formula & symmetry & functional & rigidity modulus [GPa] & elastic modulus (E) [GPa] \\
\hline
ordered CoAs$_{0.25}$P$_{0.75}$ & P2$_{1}$/m, monoclinic & DFT (r2SCAN) & 108 & 271 \\